Simulation summary

ZrNBr (space group Pmmn)
functional: r2SCAN+D3(BJ)
remark: doubtful
harmonic average of the effective mass of holes over crystal directions: 0.753 m0